Computed values

Q: What does r²SCAN give for RbLi2Sb [Fm-3m]?
A: The D_calc is 3.605 g cm⁻³, the average nearest-neighbor distance is 3.210 Å, the a-axis lattice constant is 7.413 Å and the mean Rb-site bond distance (CN = 8) is 3.210 Å.

Q: What does GGA-PBE give for Fe5Ni [P-6m2] (remark: not the ground state; doubtful)?
A: The D_calc is 8.915 g cm⁻³, the average nearest-neighbor distance is 2.422 Å, the a-axis lattice constant is 2.468 Å, the c lattice constant is 11.93 Å and the mean Fe-site bond distance (CN = 12) is 2.451 Å.

Q: What does GGA-PBEsol give for Pb3Si5 [P3m1]?
A: The D_calc is 6.107 g cm⁻³, the average nearest-neighbor distance is 2.475 Å, the a-axis lattice constant is 3.780 Å, the c lattice constant is 16.75 Å and the average first-shell bond length around the Si site is 2.380 Å.

Q: What does r²SCAN give for Cu2S [Pn-3m] (+1.5% biaxial strain in the (001) plane)?
A: The D_calc is 4.473 g cm⁻³, the average nearest-neighbor distance is 2.126 Å, the shortest bond length from S to its first coordination sphere is 2.126 Å, the maximum distance from S to its first-shell neighbors is 2.126 Å and the εzz (z normal to the (001) plane) is -3.018 %.
In experiments on unstrained Cu2S (orthorhombic), the density is 5.6 g/cm³ (298 K).

Task: estimate the GGA-PBEsol result for In2BAl3N6 [Cm].
Answer: D_calc 5.028 g cm⁻³, average nearest-neighbor distance 1.829 Å, a-axis lattice constant 11.72 Å, b lattice parameter 3.162 Å, c lattice constant 7.460 Å and angle between the a and c axes of the conventional cell 104.3 °

Q: What does GGA-PBEsol give for CoCu5 [P4/mmm]?
A: The D_calc is 9.362 g cm⁻³, the average nearest-neighbor distance is 2.482 Å, the a-axis lattice constant is 2.482 Å, the c lattice constant is 10.84 Å and the mean Co-site bond distance (CN = 12) is 2.499 Å.

Q: What does GGA-PBEsol give for Ru4Ir3 [R-3m]?
A: The D_calc is 17.05 g cm⁻³, the average nearest-neighbor distance is 2.666 Å, the a-axis lattice constant is 2.681 Å, the c lattice constant is 46.03 Å and the mean Ir-site bond distance (CN = 12) is 2.687 Å.

Q: What does GGA-PBEsol give for FeO [Fm-3m] (-0.5% biaxial strain in the (001) plane)?
A: The D_calc is 6.252 g cm⁻³, the average nearest-neighbor distance is 2.114 Å, the shortest bond length from O to its first coordination sphere is 2.114 Å, the maximum distance from O to its first-shell neighbors is 2.135 Å and the εzz (z normal to the (001) plane) is 0.515 %.
In experiments on unstrained FeO (cubic, Fm-3m), the density is 5700 kg/m³, or 5.7 g/cm³ (298 K).

Q: What does r²SCAN give for Zn4SeS3 [P-43m]?
A: The D_calc is 4.460 g cm⁻³, the average nearest-neighbor distance is 2.354 Å, the a-axis lattice constant is 5.458 Å and the mean Zn-site bond distance (CN = 4) is 2.364 Å.

Q: What does PBE+D3(BJ) give for AuScCl4 [C2/m]?
A: The D_calc is 4.113 g cm⁻³, the average nearest-neighbor distance is 2.523 Å, the a-axis lattice constant is 11.67 Å, the b lattice parameter is 3.724 Å, the c lattice constant is 7.163 Å and the angle between the a and c axes of the conventional cell is 95.33 °.

Task: estimate the GGA-PBE result for Mg4ZrSnSi2N8 [P1].
Answer: D_calc 3.974 g cm⁻³, average nearest-neighbor distance 1.919 Å, a-axis lattice constant 5.100 Å, b lattice parameter 5.736 Å, c lattice constant 6.792 Å and mean Zr-site bond distance (CN = 4) 2.077 Å

Task: estimate the GGA-PBEsol result for GeAs2S2Te2 [I-4m2].
Answer: D_calc 5.683 g cm⁻³, average nearest-neighbor distance 2.652 Å, a-axis lattice constant 5.561 Å, c lattice constant 10.24 Å and mean As-site bond distance (CN = 6) 2.759 Å

Task: estimate the PBE+D3(BJ) result for W3TiS7Se [P3m1].
Answer: D_calc 7.005 g cm⁻³, average nearest-neighbor distance 2.420 Å, a-axis lattice constant 3.200 Å, c lattice constant 24.13 Å and mean Ti-site bond distance (CN = 6) 2.401 Å

Task: estimate the r²SCAN result for ordered WGe0.5Si0.5O4 [I-4].
Answer: D_calc 8.070 g cm⁻³, average nearest-neighbor distance 1.832 Å, a-axis lattice constant 4.915 Å and c lattice constant 10.16 Å

Q: What does r²SCAN give for ordered CdSi0.75Ge0.25N2 [P1]?
A: The D_calc is 6.106 g cm⁻³, the average nearest-neighbor distance is 1.881 Å, the a-axis lattice constant is 5.301 Å, the b lattice parameter is 5.442 Å, the c lattice constant is 6.774 Å and the mean Cd-site bond distance (CN = 4) is 2.281 Å.

Task: estimate the GGA-PBEsol result for Y3Sc4AlN8 [Pmmm].
Answer: D_calc 5.026 g cm⁻³, average nearest-neighbor distance 2.231 Å, a-axis lattice constant 3.249 Å, b lattice parameter 6.489 Å, c lattice constant 9.175 Å and mean Al-site bond distance (CN = 6) 2.185 Å